Computed values

Crystal	Symmetry	Method	Result
HoNiAl<sub>9</sub>	P6<sub>3</sub>/mmc	PBE	formation energy per atom -0.2 eV per atom
KMgP	P4/nmm	RPBE	elastic constant C<sub>33</sub> 32.92 GPa; elastic constant C<sub>44</sub> 14.61 GPa; Poisson's ratio (Voigt–Reuss–Hill average) 0.206; polycrystalline longitudinal sound velocity 5.106 km s⁻¹; transverse sound velocity v<sub>t</sub> of the polycrystalline aggregate 3.107 km s⁻¹; θ<sub>D</sub>^el 342.7 K